Calculated properties

Within r2SCAN meta-GGA, an O atom (bonded to 1 In, 1 Ga and 1 Zn; to 2 In, 1 Ga and 1 Zn without the defect; 2.34 Å from the defect) at an O vacancy holding one H (charge +1; as H on metal; the missing O was bonded to 1 In, 1 Ga and 2 Zn; nearest metals Ga at 1.9 Å, In at 2.3 Å, Zn at 2.6 Å, Zn at 3.1 Å and In at 3.6 Å) in a-InGaZnO$_4$ (remark: such values missed their lab check; a learned potential made the glass; includes a lasting rearrangement of the glass) is found to have a C_Q (e²qQ/h) of ¹⁷O of 5.63 MHz and an asymmetry parameter η of the electric field gradient tensor of 0.45.